Q: What does HSE06 give for v(Sb)[0] in trigonal ClSbSr2 [P3m1, No. 156] (36-atom cell)?
A: The computed occupied-unoccupied gap is 0.684 eV, the total spin moment per cell is 1 Bohr magnetons and the maximum local spin moment is 0.020 Bohr magnetons.

Q: What does PBE give for Ga(Cd) (site 1 of 3) in trigonal CdO2Zn [P3m1, No. 156] (1 in 9)?
A: The computed occupied-unoccupied gap is 0.000 eV.

Q: What does rVV10 give for H(i)[0] in monoclinic PdSSe [P2_1/c, No. 14] (24-atom cell)?
A: The computed occupied-unoccupied gap is 0.000 eV.

Task: estimate the PBEsol result for Se substituting for P (site 5 of 5) in In6P5As [P3m1] (1 in 15).
Answer: computed occupied-unoccupied gap 0.000 eV